the reaction AlH(CH3)F* → AlHF* + CH3* on Al-terminated RuAl(100)
functional: rev-vdW-DF2
remark: this method puts whole depositions too far uphill
reaction energy E_rxn, non-interacting separate adsorbates: 0.63 eV